Relaxed structures from a DFT study of an O vacancy near the interface of amorphous HfO2 on amorphous In2O3

They can include metastable forms and reference structures, such as a clean host or a free molecule. Learned potentials proposed many of the starting structures, and made any amorphous part.

A periodic cell (Hf80In104O315, charge +2), relaxed in HSE06:
499
Lattice="11 11 0 -11 11 0 0 0 26.2338" pbc="T T T"
O -0.12 9.5 0.025
O -0.131 20.506 0.025
Hf -3.293 8.131 0.216
Hf 7.713 8.13 0.243
Hf -5.442 5.522 0.334
Hf 5.525 5.532 0.337
O -1.493 7.171 0.287
O -5.214 9.467 0.282
O 5.797 9.47 0.289
O -1.486 18.175 0.304
O -0.03 4.558 0.448
O -0.011 15.559 0.408
O 3.834 6.486 0.542
O 3.862 17.468 0.532
In 1.763 5.702 0.636
In -1.17 11.234 0.62
In 9.822 11.239 0.646
O -9.968 11.863 0.582
O 1.061 11.857 0.562
In 1.785 16.69 0.573
O -3.271 11.863 0.74
O 7.73 11.873 0.759
O 2.696 3.689 0.999
O 2.716 14.679 0.988
O -8.269 9.72 1.103
O 2.757 9.705 1.098
In 0.753 2.898 1.424
In -6.778 8.327 1.369
In 4.257 8.323 1.405
In -5.286 11.372 1.379
In 5.735 11.355 1.404
In 0.766 13.908 1.406
O -4.486 7.142 1.621
O 6.489 7.161 1.644
O -7.23 12.303 1.595
O 3.794 12.295 1.605
O -2.359 9.349 1.667
O 8.646 9.345 1.695
O -1.111 1.971 1.931
In -0.31 8.328 1.895
O -1.081 12.968 1.881
In -0.283 19.332 1.905
In -3.051 13.835 2.019
O 1.468 7.26 2.12
In 7.931 13.86 2.055
O -5.454 15.648 2.113
O 5.576 15.617 2.105
O 1.486 18.232 2.069
In 2.112 11.168 2.42
In -8.895 11.175 2.455
O -4.899 13.056 2.614
O 6.109 13.03 2.662
In -6.817 14.098 2.688
In 4.191 14.095 2.674
O 1.02 4.785 2.926
O 1.007 15.752 2.899
O -2.739 4.697 3.067
O 0.201 10.179 3.066
O -2.739 15.66 3.092
O 0.211 21.166 3.081
O -5.365 10.237 3.213
O 5.662 10.208 3.245
O 1.355 1.972 3.305
In -3.548 9.219 3.307
O 1.375 12.959 3.286
In -4.455 5.93 3.417
O -6.81 7.592 3.35
O 4.19 7.585 3.386
In 7.496 9.206 3.368
In -4.452 16.928 3.435
In -0.845 5.327 3.618
In -0.838 16.335 3.614
O -1.068 7.412 3.687
O -0.97 18.428 3.738
In 2.348 6.473 3.819
In 2.348 17.462 3.773
In -0.716 1.46 3.944
In -0.691 12.435 3.903
O -2.731 12.947 4.056
O 3.495 15.537 4.145
O 3.48 4.525 4.181
O 8.243 13.014 4.161
O -3.93 7.615 4.458
O 7.197 7.567 4.485
O -8.326 10.567 4.498
O 2.696 10.567 4.459
In -4.667 11.958 4.519
In 6.355 11.96 4.572
O -6.65 13.017 4.63
In 1.563 3.636 4.68
O 4.356 13.061 4.673
In 1.571 14.621 4.653
O -0.572 3.444 4.761
O -0.575 14.415 4.75
In -6.783 9.047 4.855
In 4.24 9.074 4.857
O -3.135 10.414 4.94
In 0.816 9.613 5.005
O 7.914 10.441 4.965
In 0.803 20.596 5.035
O 2.228 8.075 5.333
O 2.233 19.045 5.283
O -4.569 5.065 5.41
In -2.71 14.585 5.409
O -4.598 16.014 5.397
In -2.684 3.604 5.543
O 1.285 5.613 5.62
In -2.154 7.503 5.559
O 1.273 16.586 5.566
O -0.271 0.482 5.697
O -1.751 5.505 5.738
O -0.268 11.455 5.676
In 4.82 14.776 5.746
O -1.764 16.469 5.686
In -2.029 18.496 5.652
In -6.212 14.732 5.784
In 3.205 11.905 6.043
O -5.907 10.66 6.128
O 5.134 10.718 6.119
In -7.785 11.885 6.101
O -4.291 13.387 6.152
O 6.616 13.471 6.237
O -0.719 8.861 6.319
O 1.837 13.568 6.418
O -0.63 19.88 6.449
O 1.841 2.584 6.453
O 4.657 7.912 6.621
In -2.013 10.601 6.614
O -6.396 7.876 6.651
In 9.043 10.544 6.661
In 2.655 6.769 7.028
In -0.25 15.892 7.023
In 2.585 17.729 6.975
In -0.226 5.01 7.091
In 6.031 6.298 7.143
O 4.178 5.207 7.226
In -4.993 6.324 7.166
O -3.412 7.827 7.2
O 7.586 7.843 7.203
O 4.184 16.121 7.222
O -1.342 3.144 7.433
O -6.762 13.351 7.422
O -1.312 14.033 7.435
In 0.357 1.583 7.532
O 1.97 10.925 7.528
In 0.357 12.512 7.539
O -9.083 10.912 7.564
O 4.086 13.089 7.719
In -5.257 9.314 7.848
In 5.843 9.256 7.829
In 6.034 12.312 7.821
In -4.973 12.356 7.786
O 7.475 10.748 8.064
O -3.566 10.763 8.053
O 1.561 16.04 8.129
O 1.608 5.079 8.179
In -0.004 8.792 8.329
O -0.934 17.407 8.318
O -0.831 6.637 8.37
O -0.799 10.91 8.358
O 10.181 11.08 8.398
In 2.973 3.596 8.498
In 2.969 14.66 8.501
O -3.714 5.139 8.627
O 1.725 7.779 8.63
O -3.712 16.122 8.578
O 1.672 18.672 8.559
In 0.382 20.249 8.596
O -6.256 10.938 8.912
O 4.878 10.798 8.96
In -2.791 7.116 9.135
O -5.048 7.649 9.12
O 5.926 7.599 9.132
In -2.727 18.121 9.108
In 2.963 11.595 9.212
O 1.505 13.147 9.345
In -2.27 14.446 9.32
O 1.541 2.148 9.355
In -2.285 3.443 9.352
In -8.306 11.299 9.531
O -4.356 13.371 9.514
O 6.64 13.329 9.561
In 0.677 17.046 9.724
O -1.422 19.829 9.702
In 0.811 6.034 9.822
O -1.509 8.833 9.785
O -0.519 4.346 9.919
In -2.347 10.781 10.001
In 8.693 10.761 10.011
O -0.524 15.3 9.965
In -4.948 15.452 10.137
O 4.06 4.12 10.161
O 4.039 15.138 10.177
In 6.029 15.402 10.182
O -9.579 9.936 10.393
O -1.669 1.773 10.611
O -1.689 12.747 10.591
In -5.346 11.804 10.715
O -4.32 9.983 10.821
In 5.674 11.7 10.781
O 6.725 9.91 10.865
In 0.385 2.866 11.081
In 0.429 13.898 11.114
O -3.098 7.238 11.226
In -5.356 7.94 11.175
In 5.628 7.938 11.177
O -7.306 11.992 11.238
O 3.659 11.952 11.155
O -3.061 18.249 11.189
O -3.177 4.195 11.29
O -3.17 15.227 11.273
O 3.56 18.39 11.277
O 3.45 7.344 11.425
O 0.447 18.153 11.446
O 1.638 4.778 11.532
O 0.368 7.171 11.458
O 1.656 15.776 11.52
O -5.277 5.831 11.72
O 5.729 5.846 11.705
In -1.32 19.242 11.834
In 3.674 5.309 11.942
In -1.387 8.242 11.901
In 1.985 19.581 11.858
In 3.643 16.375 11.962
O -2.04 10.254 12.14
O 9.02 10.258 12.095
O -4.328 12.248 12.429
In 8.269 13.514 12.415
In -2.699 13.565 12.393
O 6.686 12.154 12.477
In 1.913 8.007 12.63
In -3.346 5.777 12.742
In -3.326 16.821 12.739
O 1.166 1.816 12.781
O -0.811 3.612 12.811
O 1.153 12.737 12.752
O -0.765 14.665 12.839
In -7.771 13.048 12.918
In 3.217 13.037 12.884
In 0.143 5.432 12.977
In 0.235 16.508 12.982
In -3.974 10.31 13.12
O -6.614 14.684 13.144
O 4.398 14.66 13.113
O 5.826 8.61 13.182
O -5.198 8.658 13.169
In 7.121 10.217 13.179
O 0.16 9.046 13.329
O 0.188 19.996 13.327
O -1.501 17.747 13.418
O -1.508 6.721 13.468
O -7.896 9.057 13.542
O 3.214 9.138 13.682
In 10.18 10.748 13.736
In -0.853 10.784 13.756
O -1.733 12.606 14.001
O 9.267 12.568 14.02
O 7.171 14.42 14.147
O -3.805 14.482 14.149
O 4.047 6.089 14.214
O 4.013 17.065 14.188
O 1.48 15.109 14.304
O 1.323 4.207 14.398
O 1.093 6.753 14.357
Hf 0.18 13.662 14.542
Hf 0.143 2.631 14.553
O -4.233 5.948 14.583
O -7.283 11.945 14.572
O 3.735 11.978 14.583
O -4.258 17.015 14.589
Hf -6.5 8.09 14.736
O -2.141 9.278 14.725
O 8.778 9.338 14.665
Hf 4.594 8.099 14.805
In -8.749 10.422 14.801
Hf -5.595 15.338 14.808
Hf 5.381 15.296 14.804
O 0.823 17.516 14.751
In 2.284 10.487 14.918
O 0.534 0.549 15.119
O -4.074 11.311 15.104
O 6.904 11.325 15.144
O 0.522 11.553 15.127
Hf -0.521 7.997 15.209
Hf -0.521 18.97 15.17
Hf 2.459 5.545 15.514
Hf 2.438 16.518 15.544
O -1.346 3.589 15.644
Hf -3.053 13.219 15.596
Hf 7.944 13.2 15.621
O -1.309 14.594 15.649
O -4.807 8.379 15.803
O 6.281 8.452 15.838
O 1.214 8.871 15.761
O 1.189 19.89 15.755
O 3.575 3.892 15.902
O 3.591 14.859 15.931
O -7.137 9.756 16.081
O 3.9 9.771 16.166
Hf -6.069 11.617 16.206
Hf 4.959 11.634 16.228
O -5.098 13.594 16.241
O -1.683 6.5 16.272
O 5.907 13.605 16.267
O -1.767 17.489 16.278
O 3.333 18.222 16.332
Hf -3.824 6.808 16.428
O 3.366 7.228 16.359
Hf 8.063 10.042 16.519
Hf -2.915 10.064 16.519
O -1.841 11.808 16.549
Hf -3.812 17.807 16.476
O 0.915 2.448 16.573
O 9.165 11.788 16.565
O 0.93 13.44 16.58
O -5.285 5.352 16.695
O -5.28 16.342 16.705
O -0.942 9.354 16.938
O -0.998 20.275 16.902
Hf -1.597 4.689 17.29
O 1.723 5.095 17.346
Hf -1.59 15.691 17.284
Hf 0.106 0.803 17.418
Hf 2.304 8.556 17.43
Hf 0.107 11.796 17.417
O 1.752 16.067 17.387
Hf 2.27 19.552 17.402
O -2.965 3.202 17.49
O -4.735 10.709 17.463
O 6.28 10.735 17.505
O -2.965 14.208 17.465
Hf 2.563 3.155 17.638
O -7.354 12.176 17.605
O 3.667 12.189 17.634
O -3.168 8.351 17.743
Hf 2.578 14.136 17.654
O 7.81 8.343 17.807
O -9.512 10.427 17.927
O 1.541 10.446 17.885
Hf -4.753 14.972 18.009
Hf 6.246 14.987 18.004
O 0.673 7.502 18.119
O 0.669 18.49 18.132
O -3.331 5.603 18.226
O -3.341 16.588 18.252
O -6.602 14.441 18.546
O 4.407 14.455 18.566
O -0.379 4.439 18.782
Hf -1.06 8.609 18.847
O -2.522 10.368 18.811
O 8.495 10.364 18.823
O -0.377 15.441 18.786
Hf -1.076 19.604 18.843
O 1.508 1.709 18.94
O -0.907 1.558 19.047
O -0.917 12.561 19.035
O 1.499 12.692 18.955
Hf -4.433 9.672 19.131
O -7.806 9.072 19.198
O 3.178 9.072 19.239
Hf 6.577 9.674 19.154
Hf 1.204 5.839 19.36
O -5.159 7.844 19.391
O 5.827 7.849 19.417
Hf -8.075 11.172 19.385
Hf 2.937 11.176 19.395
Hf 1.21 16.831 19.37
O 2.14 3.92 19.621
O 3.126 6.32 19.554
O 2.141 14.903 19.646
O 3.134 17.305 19.573
O -1.962 7.194 19.915
O -6.018 10.743 19.903
O 4.983 10.743 19.921
O -1.956 18.184 19.924
Hf 0.249 2.935 20.145
Hf 0.247 13.932 20.143
O -4.869 15.457 20.079
O 6.146 15.465 20.081
Hf -3.856 6.394 20.222
Hf -3.859 17.394 20.231
O -0.497 9.91 20.259
O -0.508 20.899 20.273
Hf -2.048 11.585 20.431
Hf 8.96 11.582 20.443
Hf -6.98 7.688 20.519
Hf 4.02 7.674 20.54
Hf -6.901 14.658 20.523
Hf 4.099 14.667 20.534
O 0.475 7.436 20.625
O -3.782 12.79 20.612
O 7.226 12.79 20.626
O 0.48 18.428 20.641
O -7.334 12.699 20.791
O 3.667 12.704 20.803
O -3.803 10.228 21.055
O 7.204 10.233 21.069
O 0.289 4.909 21.174
O -9.074 10.75 21.213
O 1.93 10.747 21.225
O 0.285 15.904 21.182
O -2.569 5.126 21.297
O -1.393 13.451 21.345
O -2.578 16.123 21.303
O -1.388 2.456 21.354
O 5.471 6.634 21.523
O -5.529 6.652 21.504
Hf -5.358 11.768 21.546
Hf 5.645 11.773 21.556
Hf 0.85 9.09 21.749
Hf 0.838 20.094 21.743
Hf -1.099 6.523 21.848
Hf -3.56 14.483 21.849
Hf 7.445 14.488 21.85
Hf -1.1 17.522 21.851
O 1.11 2.47 21.996
O 3.208 4.708 21.972
O -3.202 7.571 22.018
O 1.103 13.464 22
O 3.203 15.714 21.985
O -3.205 18.571 22.02
O 2.77 19.072 22.048
O 2.767 8.06 22.063
O -5.621 13.842 22.143
O 5.381 13.848 22.149
O -1.671 11.101 22.377
O 9.332 11.104 22.393
O -0.989 8.505 22.646
O -6.738 10.927 22.733
O 4.268 10.928 22.74
O -0.995 19.503 22.656
Hf -8.511 12.069 22.816
Hf 2.495 12.069 22.818
Hf -2.953 9.543 22.89
Hf 8.046 9.544 22.902
Hf 1.329 4.443 23.011
Hf 1.326 15.44 23.014
O -4.552 4.788 23.197
O 0.676 6.457 23.175
O -4.546 15.776 23.209
O 0.669 17.454 23.184
Hf -0.76 1.768 23.297
Hf -0.753 12.76 23.282
Hf -4.552 6.81 23.376
Hf 6.466 6.801 23.395
O -4.217 11.312 23.511
O 6.787 11.311 23.527
O -2.773 13.759 23.513
O 8.222 13.767 23.523
O -4.849 8.84 23.639
O 6.152 8.833 23.64
Hf -6.568 15.399 23.626
Hf 4.431 15.401 23.629
O 1.136 9.012 23.846
O -10.165 11.587 23.828
O 0.839 11.575 23.823
O -7.987 13.817 23.818
O 3.01 13.821 23.823
O 1.134 20.025 23.836
O -1.734 6.246 23.924
O -1.75 17.25 23.929
O -0.221 3.633 24.012
O 4.554 6.435 23.997
Hf 2.602 7.296 24.034
O -0.227 14.625 24.001
O 4.539 17.442 23.972
Hf 2.597 18.309 24.014
O 2.506 5.214 24.485
Hf -5.984 10.303 24.543
O 2.497 16.221 24.501
Hf 5.025 10.298 24.55
Hf -0.537 7.856 24.699
Hf -0.541 18.86 24.706
O -2.424 8.994 24.799
O 8.567 8.988 24.814
O -7.508 8.93 24.923
O 3.497 8.928 24.917
O 3.158 11.45 24.872
O -7.851 11.452 24.874
O -1.63 12.089 25.011
O 9.369 12.103 25.032
Hf -3.55 12.747 25.097
Hf 7.449 12.758 25.114
In -1.572 4.699 25.321
In -1.574 15.689 25.306
O -4.125 6.563 25.402
O -4.126 17.562 25.429
Hf -9.246 10.137 25.535
Hf 1.768 10.131 25.533
O -6.024 14.902 25.527
O 4.99 14.898 25.521
O 1.242 7.304 25.615
O -5.505 12.127 25.58
O 5.501 12.124 25.599
O 1.25 18.331 25.604
In -7.446 13.264 25.88
In 3.571 13.252 25.879
O -3.119 3.568 26.201
O -3.11 14.553 26.183

A periodic cell (Hf80In104O315, charge +1, net moment 1 μB), relaxed in HSE06:
499
Lattice="11 11 0 -11 11 0 0 0 26.2338" pbc="T T T"
O -0.118 9.501 0.049
O -0.124 20.493 0.028
Hf -3.289 8.128 0.238
Hf 7.717 8.127 0.244
Hf -5.451 5.52 0.344
Hf 5.528 5.531 0.341
O -1.494 7.175 0.305
O -5.219 9.471 0.293
O 5.801 9.466 0.283
O -1.486 18.16 0.294
O -0.029 4.548 0.445
O -0.003 15.555 0.418
O 3.833 6.482 0.55
O 3.859 17.475 0.526
In -1.172 11.238 0.624
In 9.83 11.228 0.62
O -9.949 11.846 0.57
O 1.065 11.852 0.571
In 1.786 16.693 0.595
In 1.754 5.703 0.67
O 7.741 11.844 0.729
O -3.27 11.861 0.746
O 2.705 3.687 0.995
O 2.721 14.682 0.993
O -8.258 9.709 1.105
O 2.763 9.702 1.108
In 0.767 2.884 1.411
In -6.764 8.32 1.394
In 4.269 8.323 1.41
In -5.282 11.367 1.393
In 5.741 11.353 1.394
In 0.776 13.908 1.424
O -4.492 7.146 1.639
O 6.493 7.157 1.643
O -7.226 12.299 1.603
O 3.797 12.292 1.598
O 8.661 9.326 1.699
O -2.363 9.352 1.689
O -1.085 1.95 1.896
In -0.303 8.358 1.939
O -1.078 12.967 1.884
In -0.278 19.328 1.92
In -3.044 13.844 2.038
In 7.959 13.841 2.035
O 1.465 7.271 2.135
O -5.442 15.641 2.113
O 5.557 15.627 2.114
O 1.493 18.235 2.088
In 2.128 11.166 2.442
In -8.883 11.162 2.458
O 6.126 13.034 2.618
O -4.891 13.05 2.62
In -6.811 14.099 2.691
In 4.202 14.083 2.698
O 1.032 4.781 2.902
O 1.024 15.753 2.911
O -2.732 4.683 3.05
O 0.22 10.188 3.121
O -2.713 15.683 3.054
O 0.224 21.163 3.099
O -5.371 10.221 3.226
O 5.683 10.206 3.231
O 1.369 1.963 3.294
In -3.555 9.197 3.329
O 1.38 12.957 3.294
In -4.449 5.908 3.43
O -6.809 7.586 3.366
O 4.198 7.595 3.388
In 7.509 9.197 3.372
In -4.424 16.915 3.435
In -0.837 5.318 3.59
In -0.822 16.322 3.637
O -1.087 7.394 3.674
In 2.358 6.49 3.828
In 2.356 17.451 3.797
O -0.958 18.421 3.751
In -0.694 1.421 3.92
In -0.69 12.417 3.9
O -2.728 12.957 4.068
O 8.278 12.986 4.081
O 3.484 4.54 4.176
O 3.492 15.526 4.181
O -3.917 7.587 4.48
O 7.207 7.559 4.488
O -8.313 10.558 4.501
O 2.738 10.584 4.459
In -4.663 11.964 4.527
In 6.379 11.966 4.545
O -6.654 13.039 4.622
O 4.393 13.046 4.63
O -0.562 3.426 4.727
In 1.573 3.634 4.664
O -0.564 14.4 4.739
In 1.578 14.609 4.676
In -6.77 9.058 4.863
In 4.26 9.085 4.86
O -3.134 10.411 4.944
O 7.931 10.436 4.958
In 0.878 9.68 5.097
In 0.82 20.584 5.063
O 2.247 8.081 5.343
O 2.25 19.028 5.313
O -4.56 5.019 5.404
O -4.582 16.02 5.395
In -2.659 3.578 5.492
In -2.666 14.553 5.476
O 1.287 5.613 5.599
In -2.116 7.493 5.564
O 1.258 16.572 5.587
O -0.278 0.46 5.694
O -1.74 5.487 5.713
O -0.299 11.466 5.691
O -1.744 16.454 5.708
In -2.02 18.48 5.657
In -6.201 14.747 5.782
In 4.816 14.751 5.804
O -5.882 10.734 6.129
O 5.159 10.717 6.116
In -7.784 11.898 6.091
In 3.263 11.914 6.08
O -4.295 13.4 6.154
O 6.738 13.4 6.192
O -0.695 8.858 6.339
O 1.833 2.569 6.432
O 1.831 13.55 6.448
O -0.622 19.863 6.469
O 4.668 7.929 6.627
O -6.336 7.959 6.644
In -2.017 10.575 6.625
In 9.027 10.521 6.67
In 2.671 6.764 7.018
In 2.604 17.686 7
In -0.22 4.996 7.061
In -4.977 6.346 7.112
In 6.046 6.322 7.125
In -0.228 15.878 7.061
O 4.192 5.22 7.224
O -3.383 7.815 7.199
O 7.61 7.844 7.21
O 4.204 16.238 7.213
O -1.308 3.131 7.425
O 1.959 10.872 7.424
O -6.766 13.361 7.415
O 4.263 13.37 7.422
O -1.339 14.022 7.409
In 0.351 1.558 7.514
O -9.083 10.896 7.542
In 0.375 12.47 7.543
In -4.987 12.336 7.757
In 6.034 12.328 7.788
In -5.243 9.319 7.874
In 5.79 9.291 7.873
O 1.61 5.046 8.147
O 7.448 10.736 8.079
O -3.571 10.75 8.064
O 1.602 15.971 8.153
O -0.823 6.623 8.359
In 0.027 8.809 8.359
O -0.809 10.901 8.371
O 10.17 11.055 8.396
O -0.908 17.384 8.366
In 2.973 3.578 8.504
In 2.939 14.499 8.54
O -3.698 5.129 8.609
O 1.743 7.75 8.628
O -3.699 16.13 8.56
O 1.677 18.636 8.572
In 0.361 20.2 8.597
O -6.269 10.935 8.909
O 4.741 10.905 8.885
In -2.788 7.09 9.128
O 5.918 7.605 9.125
O -5.017 7.654 9.141
In -2.72 18.109 9.106
O 1.535 2.122 9.34
In -2.285 3.432 9.325
In -2.264 14.409 9.31
O 1.544 13.006 9.358
In 2.654 11.087 9.463
In -8.319 11.269 9.514
O 6.644 13.331 9.532
O -4.353 13.367 9.48
In 0.719 16.99 9.746
O -1.437 19.819 9.717
In 0.807 6.002 9.778
O -1.524 8.827 9.785
O -0.526 4.327 9.936
O -0.473 15.205 9.905
In 8.657 10.745 10.004
In -2.373 10.761 10.018
O 4.085 4.099 10.149
In 6.023 15.399 10.136
In -4.929 15.454 10.109
O 4.04 15.077 10.174
O -9.587 9.907 10.383
O -1.672 1.75 10.598
O -1.709 12.701 10.596
In 5.599 11.724 10.72
In -5.364 11.839 10.689
O 6.662 9.928 10.81
O -4.346 10.008 10.829
In 0.365 2.806 11.055
In 0.459 13.847 11.117
O -3.091 7.209 11.234
In -5.354 7.918 11.19
In 5.653 7.924 11.175
O 3.624 11.879 11.227
O -7.325 11.988 11.221
O -3.144 15.216 11.235
O -3.079 18.238 11.193
O -3.182 4.176 11.264
O 3.561 18.359 11.288
O 0.375 7.134 11.414
O 3.488 7.334 11.399
O 0.436 18.129 11.448
O 1.675 4.729 11.476
O 1.656 15.759 11.511
O -5.277 5.802 11.709
O 5.743 5.82 11.705
In -1.333 19.223 11.84
In 1.978 19.553 11.85
In 3.688 5.296 11.916
In -1.38 8.228 11.858
In 3.647 16.333 11.947
O 8.963 10.236 12.1
O -2.111 10.198 12.228
O 6.643 12.166 12.423
O -4.372 12.296 12.419
In 8.248 13.494 12.387
In -2.683 13.555 12.373
In 1.928 8.067 12.505
In -3.338 5.728 12.723
In -3.315 16.78 12.742
O 1.159 1.796 12.773
O -0.814 3.59 12.793
O 1.162 12.743 12.78
O -0.763 14.647 12.812
In 0.2 5.38 12.884
In -7.778 13.044 12.902
In 3.233 12.997 12.914
In 0.232 16.485 12.991
In -4.059 10.358 13.107
O -6.635 14.684 13.146
O 4.382 14.652 13.134
O 5.8 8.626 13.175
O -5.203 8.654 13.185
In 7.063 10.248 13.15
O 0.15 9.023 13.251
O 0.168 19.993 13.318
O -1.456 6.676 13.431
O -1.504 17.724 13.418
O -7.912 9.045 13.531
O 3.167 9.118 13.709
In 10.142 10.73 13.735
In -0.893 10.722 13.826
O -1.732 12.593 13.989
O 9.246 12.558 13.999
O 7.164 14.421 14.122
O -3.797 14.534 14.095
O 4.074 6.075 14.223
O 1.173 6.722 14.228
O 4.035 17.055 14.204
O 1.459 15.116 14.308
O 1.313 4.19 14.39
Hf 0.127 2.616 14.538
O -7.274 11.93 14.547
O -4.165 5.949 14.579
O 3.699 11.957 14.631
Hf 0.18 13.637 14.552
O -4.249 17.033 14.59
Hf -6.519 8.077 14.749
O 8.779 9.314 14.685
O 0.831 17.531 14.738
Hf 4.58 8.096 14.801
In -8.76 10.423 14.774
Hf 5.382 15.311 14.803
Hf -5.596 15.357 14.791
Hf -0.48 7.796 15.04
O -1.985 9.215 14.954
In 2.243 10.452 14.965
O 0.515 0.539 15.105
O -4.034 11.301 15.103
O 6.891 11.325 15.127
O 0.502 11.528 15.13
Hf -0.518 18.97 15.176
Hf 2.466 5.528 15.49
Hf 2.43 16.508 15.542
O -1.357 3.571 15.631
Hf 7.93 13.205 15.605
Hf -3.06 13.259 15.557
O -1.316 14.631 15.617
O 6.26 8.454 15.845
O 1.083 8.807 15.782
O 1.183 19.903 15.754
O 3.57 3.887 15.897
O -4.87 8.326 15.859
O 3.593 14.862 15.931
O -7.161 9.761 16.074
O -1.607 6.461 16.239
O 3.89 9.753 16.169
Hf -6.071 11.614 16.195
Hf 4.952 11.634 16.234
O -5.103 13.603 16.2
O 3.324 7.234 16.333
O 5.904 13.614 16.253
O -1.759 17.508 16.286
O 3.307 18.218 16.33
Hf -3.781 6.833 16.416
Hf 8.062 10.046 16.516
Hf -3.816 17.818 16.469
O 0.905 2.435 16.566
Hf -2.821 10.162 16.63
O 9.151 11.797 16.552
O -1.849 11.948 16.552
O 0.939 13.43 16.56
O -5.26 5.373 16.678
O -5.297 16.358 16.696
O -0.982 20.322 16.922
Hf -1.591 4.67 17.283
O 1.709 5.104 17.328
O -0.814 9.826 17.303
Hf -1.589 15.698 17.268
Hf 0.09 0.785 17.407
Hf 2.279 8.557 17.423
O -4.753 10.681 17.44
O -2.987 14.245 17.434
O 1.736 16.062 17.381
Hf 2.271 19.564 17.397
O -2.975 3.2 17.483
O 6.279 10.73 17.503
Hf 0.09 11.743 17.461
Hf 2.551 3.156 17.628
O -7.358 12.179 17.586
Hf 2.563 14.119 17.64
O -2.982 8.369 17.692
O 3.718 12.225 17.667
O 7.819 8.352 17.798
O 1.695 10.494 17.784
O -9.518 10.426 17.946
Hf -4.766 14.993 17.999
Hf 6.244 15.009 17.992
O 0.649 7.516 18.147
O 0.67 18.495 18.125
O -3.307 5.617 18.213
O -3.353 16.606 18.247
O -6.61 14.437 18.54
O 4.397 14.512 18.552
O -0.379 4.435 18.782
O 8.492 10.371 18.823
O -0.39 15.436 18.783
Hf -1.068 19.611 18.846
O 1.507 1.714 18.935
Hf -1.012 8.626 18.911
O -2.662 10.455 18.887
O -0.907 1.556 19.038
O 1.49 12.665 18.967
O -0.929 12.553 19.072
O -7.767 9.082 19.183
O 3.146 9.051 19.245
Hf -4.501 9.709 19.158
Hf 6.581 9.669 19.15
Hf 1.193 5.843 19.365
O -5.13 7.838 19.356
O 5.817 7.848 19.409
Hf -8.087 11.186 19.386
Hf 2.952 11.167 19.384
Hf 1.201 16.824 19.358
O 2.132 3.926 19.61
O 3.116 6.313 19.565
O 2.128 14.891 19.636
O 3.126 17.302 19.568
O 4.98 10.717 19.928
O -6.033 10.805 19.904
O -1.966 18.196 19.923
O -1.977 7.206 19.954
Hf 0.247 2.936 20.138
Hf 0.24 13.927 20.144
O -4.881 15.466 20.07
O 6.158 15.47 20.076
Hf -3.848 6.4 20.228
Hf -3.865 17.398 20.227
O -0.522 9.939 20.32
O -0.51 20.905 20.277
Hf 8.956 11.585 20.439
Hf -6.982 7.68 20.508
Hf 4.01 7.675 20.544
Hf -2.078 11.611 20.466
Hf -6.909 14.667 20.519
Hf 4.096 14.667 20.52
O 0.457 7.469 20.629
O -3.799 12.808 20.642
O 7.22 12.789 20.623
O 0.471 18.436 20.628
O -7.357 12.717 20.811
O 3.681 12.704 20.788
O -3.874 10.226 21.113
O 7.205 10.233 21.067
O 0.29 4.925 21.166
O -9.075 10.747 21.207
O 1.939 10.743 21.227
O 0.281 15.909 21.176
O -1.392 2.46 21.342
O -2.566 5.129 21.312
O -2.583 16.131 21.299
O -1.404 13.475 21.367
O 5.468 6.641 21.522
O -5.523 6.677 21.496
Hf -5.369 11.785 21.58
Hf 5.643 11.772 21.553
Hf 0.838 20.093 21.744
Hf 0.852 9.103 21.783
Hf 7.439 14.492 21.845
Hf -1.105 17.527 21.847
Hf -1.11 6.54 21.865
Hf -3.562 14.498 21.867
O 1.103 2.477 21.992
O 3.201 4.713 21.968
O -3.202 7.575 22.049
O 1.102 13.469 22
O 3.203 15.713 21.973
O -3.207 18.575 22.024
O 2.769 19.07 22.032
O 2.763 8.062 22.074
O 5.38 13.851 22.146
O -5.632 13.861 22.155
O -1.709 11.122 22.412
O 9.328 11.109 22.388
O -0.994 8.518 22.675
O -6.749 10.92 22.741
O 4.266 10.935 22.743
O -0.996 19.506 22.655
Hf -8.513 12.074 22.816
Hf 2.489 12.071 22.819
Hf -2.967 9.55 22.914
Hf 8.047 9.547 22.901
Hf 1.325 4.453 23.006
Hf 1.323 15.444 23.007
O -4.557 4.795 23.19
O 0.679 6.466 23.171
O -4.549 15.789 23.213
O 0.672 17.462 23.173
Hf -0.758 1.774 23.283
Hf -0.761 12.773 23.295
Hf -4.559 6.815 23.39
Hf 6.458 6.81 23.396
O -4.236 11.326 23.543
O 6.788 11.314 23.52
O -2.784 13.77 23.53
O 8.221 13.768 23.514
O 6.149 8.841 23.636
Hf -6.574 15.403 23.626
Hf 4.427 15.4 23.623
O -4.852 8.842 23.667
O -10.169 11.586 23.815
O 0.829 11.575 23.812
O -7.987 13.816 23.819
O 3.011 13.82 23.821
O 1.135 20.023 23.836
O -1.729 6.251 23.943
O 1.138 9.014 23.872
O -1.743 17.249 23.926
O -0.224 3.639 24.003
O 4.548 6.442 23.996
Hf 2.597 7.295 24.048
O -0.228 14.639 24.005
O 4.53 17.445 23.958
Hf 2.594 18.307 24.011
O 2.507 5.213 24.477
O 2.498 16.22 24.489
Hf -5.987 10.307 24.561
Hf 5.02 10.3 24.551
Hf -0.542 7.861 24.725
Hf -0.539 18.857 24.705
O -2.427 9.005 24.826
O 8.568 8.99 24.814
O -7.511 8.929 24.918
O 3.498 8.93 24.927
O -7.853 11.453 24.877
O 3.151 11.453 24.874
O -1.63 12.112 25.028
O 9.377 12.106 25.015
Hf -3.556 12.76 25.118
Hf 7.451 12.75 25.103
In -1.569 4.692 25.321
In -1.57 15.704 25.327
O -4.132 6.564 25.414
O -4.129 17.566 25.426
Hf -9.237 10.129 25.541
O -6.019 14.905 25.523
O 4.99 14.905 25.517
O 1.237 7.288 25.626
Hf 1.773 10.136 25.557
O -5.512 12.136 25.602
O 5.501 12.125 25.59
O 1.25 18.319 25.603
In -7.439 13.261 25.884
In 3.573 13.257 25.885
O -3.114 3.556 26.191
O -3.112 14.565 26.197
